DFT results

With RPBE + Boltzmann transport, we obtain for D022 titanium trialuminide (D022 structure) (remark: the same calculation in r2SCAN missed its lab check) a phonon-limited resistivity at 295 K (along a) of 10.5 μΩ cm, a phonon-limited resistivity at 295 K (along c) of 11.3 μΩ cm and a phonon-limited resistivity at 295 K (averaged over directions) of 10.8 μΩ cm.
Calculations on rocksalt scandium monoselenide with PBEsol + Boltzmann transport with electron-phonon scattering (remark: the same calculation in r2SCAN missed its lab check; the lattice has imaginary phonons at 295 K in one or more functionals) yield a phonon-limited resistivity at 295 K of 43.1 μΩ cm and an electron mean free path at 295 K, as ρλ over the phonon-limited resistivity of 2.17 nm.
Calculations on rocksalt hafnium nitride (Fm-3m, No. 225) with RPBE + Boltzmann transport with electron-phonon scattering (remark: the same calculation in r2SCAN missed its lab check; the phonons aren't converged) yield a phonon-limited resistivity at 295 K of 14.0 μΩ cm and an electron mean free path at 295 K, as ρλ over the phonon-limited resistivity of 4.81 nm.
Calculations on D022 TaNi3 (I4/mmm, No. 139) with PBEsol + Boltzmann transport (remark: the same calculation in r2SCAN missed its lab check) yield a phonon-limited resistivity at 295 K (along a) of 8.36 μΩ cm, a phonon-limited resistivity at 295 K (along c) of 12.2 μΩ cm and a phonon-limited resistivity at 295 K (averaged over directions) of 9.35 μΩ cm.